[PET-MAD-S 1.6 (machine-learned potential)] rhombohedral ScInTe2 (space group R-3m, No. 166): cell volume per atom = 30.3 Å³/atom
[PET-OMat-S (machine-learned potential)] monoclinic Cu4Mg2TiSnS2Te6 (space group Cm, No. 8): cell volume per atom = 27.2 Å³/atom
[BEEF-vdW] orthorhombic In4Au8BiSb3 (space group Fmm2, No. 42): cell volume per atom = 25.1 Å³/atom
[LDA] AsPN2F4 (space group Cm): cell volume per atom = 13.3 Å³/atom
[PBEsol] La2AuSi2 (space group C2/m): cell volume per atom = 23.3 Å³/atom
[LDA] orthorhombic Sr3As2 (space group Immm, No. 71): cell volume per atom = 37.4 Å³/atom
[PET-OMAD-S (machine-learned potential)] trigonal Mg4Rh2Ag3 (space group P-3m1, No. 164): cell volume per atom = 16.0 Å³/atom
[PBEsol] MgCuAgGeO4 (space group I-4): cell volume per atom = 12.6 Å³/atom
[WC] cubic Ti4C3O (space group Pm-3m, No. 221): cell volume per atom = 9.8 Å³/atom
[HSE06] rhombohedral Au3AgSn3 (space group R-3, No. 148): cell volume per atom = 23.7 Å³/atom
[HSE06] monoclinic InGa4BP6 (space group Cm, No. 8): cell volume per atom = 19.6 Å³/atom
[HSE06+D3] ZrICl (space group C2/m): cell volume per atom = 27.4 Å³/atom